Computed values

crystal & space group & system & theory & remark & result \\
\hline
Li$_{2}$InGaS$_{4}$ & I-4, no. 82 & under 8 GPa & r2SCAN & - & static dielectric constant 7.2 \\
LiBeP & F-43m & - & r²SCAN+D3(BJ) & - & calculated electronic band gap 1.48 eV \\
Al8P4As3Sb & P3m1 & -2.25% uniaxial strain along [11-20], other dimensions held & r²SCANh & - & calculated electronic band gap 0.82 eV \\
GaAlS$_{2}$Se & Cm, no. 8 & +1% biaxial strain parallel to (100) & SG4 & - & calculated smallest direct gap 1.938 eV \\
Ag$_{2}$CdSnS$_{2}$Se$_{2}$ & Fmm2, no. 42 & - & HSE06 & - & calculated smallest direct gap 0.935 eV; directionally averaged hole effective mass (harmonic mean) 0.307 m0 \\
KLaHgBr$_{6}$ & P312, no. 149 & under 1 GPa & r2SCAN & without LO-TO splitting & ω$_{max}$(Γ) 167 cm^-1 \\
Ba$_{3}$Sr$_{3}$Te$_{2}$Se$_{4}$ & C2, no. 5 & - & PBEsol & - & bulk modulus B 39 GPa \\
NaLi$_{4}$NBr$_{2}$ & R-3m, no. 166 & - & r2SCAN & - & a 3.821 angstrom; unit cell dimension c 31.36 angstrom; D$_{calc}$ 2.822 g/cc; mean nearest-neighbour distance 2.287 angstrom \\
ScGaAl$_{2}$N$_{4}$ & Cmmm, no. 65 & under 4 GPa & r2SCAN & without LO-TO splitting & ω$_{max}$(Γ) 778 cm^-1 \\
NiAs-type SnCu & P63/mmc & -2.4% biaxial strain in the (10-10) plane & LAK & - & calculated electronic band gap 0.00 eV \\
TaAlCu$_{4}$ & F-43m, no. 216 & - & SevenNet-l3i5 (machine-learned potential) & - & formation enthalpy -0.06 eV atom⁻¹ \\
BaSrTa$_{2}$N$_{2}$Se$_{4}$ & I4mm, no. 107 & - & TASK & - & calculated smallest direct gap 0.819 eV \\